compound; symmetry; theory; remark; result; measured
GaLiSb; P6_3/mmc, No. 194; PBEsol; without LO-TO splitting; maximum zone-center phonon frequency (no LO-TO splitting) 318 1/cm; -
Cl2KRb; P4/mmm, No. 123; PBE; -; "transverse wave speed cT in a polycrystalline solid 1.903 km s⁻¹; Debye temperature from elastic constants 192.8 K"; K0.5Rb0.5Cl (alloy, rock salt, Fm-3m): transverse speed of sound = 1.851 km/s (300 K, Hill average from single-crystal constants, resonance), Debye temperature = 191 K (300 K, from elastic constants, Hill average from single-crystal constants, resonance)